r2SCAN+rVV10 predicts that a t-ZrO2 (101) slab in vacuum (P42/nmc, 5 cation layers) (hkl in the 3.6 × 3.6 × 5.2 Å cell setting, O → 2 F substitution at a coverage of 2 per 45 Å² on each surface) (remark: not checked against measurements) has a mean cation Bader charge QB in cation layer 1 from the surface, averaged over the upper and lower faces of 2.70 e, a mean cation Bader charge QB in cation layer 2 from the surface, averaged over the upper and lower faces of 2.68 e and a mean cation Bader charge QB in cation layer 3 from the surface, averaged over the upper and lower faces of 2.68 e.